First-principles data

## La3NiSi3 in Imm2, (010) surface, 8.7 Å film
r²SCAN results
E_vac − E_F: 3.21 eV

## AuPd₅ in C2/m, monoclinic, (010) facet, 8.3 Å slab
r²SCAN results
E_vac − E_F: 4.63 eV

## Ir3ZnGa2 in P4/mmm, (110) surface, 8.5 Å film
GGA-PBEsol results
E_vac − E_F: 5.15 eV

## Fe₃MnNi₂ in C2/m, monoclinic, (001) facet, 5.2 Å slab
optB88-vdW results
E_vac − E_F: 4.44 eV

## AuPdScZn in F-43m, cubic, (110) facet, 6.8 Å slab
HISS+SOC results
E_vac − E_F: 4.10 eV

## BaGa₂Ni₂ in I4/mmm, tetragonal, (100) facet, 8.3 Å slab
r2SCAN+rVV10 results
E_vac − E_F: 3.30 eV

## CaMgAuIn in C2/m, (110) surface, 4.1 Å film
r²SCAN results
E_vac − E_F: 2.98 eV

## Co₃CuPt₄ in P4/mmm, tetragonal, (110) facet, 9.5 Å slab
optB88-vdW results
E_vac − E_F: 5.17 eV

## Heusler GaPd₂Sc, (110) facet, 20.0 Å slab
DFT-LDA results
E_vac − E_F: 4.26 eV

## In4PAs2Sb in I-42m, (100) surface, 15.4 Å film
r2SCAN+D3(BJ) results
remark: doubtful
E_vac − E_F: 4.56 eV

## La3Pt3P2, (001) film, about 8 Å thick (on the ordered crystal's own axes), with Au for the outermost Pt
rMS-RPBEl results
E_vac − E_F: 3.62 eV

## TaMo2S6, neutral Mo vacancy (site 1 of 2) in a sheet, 27-atom cell
GGA-PBEsol results
E_vac − E_F: 5.85 eV

## Cu₇Ni₃ in C2/m, monoclinic, (010) facet, 7.1 Å slab
GGA-PBEsol results
E_vac − E_F: 4.86 eV

## AgAu₂GaSc₄ in R-3m, rhombohedral, (11-20) facet, 7.1 Å slab
vdW-DF2 results
E_vac − E_F: 4.12 eV

## BaIn₃Pt in P4/nmm, tetragonal, (100) facet, 7.2 Å slab
vdW-DF3-opt1 results
E_vac − E_F: 3.81 eV

## AsFr₃ in P6₃/mmc, hexagonal, (0001) facet, 11.3 Å slab
v2-sregTM results
remark: doubtful
E_vac − E_F: 1.77 eV